TaNbCo₈Cu₂ (P4̄m2), (2,2) superlattice by DFT (PBEsol) -> mean atomic volume 11.5 Å^3/atom
CdBr₂, isolated sheet, bilayer, 0° twist, Br atop Br by DFT-LDA -> electron affinity (EA) 4.22 eV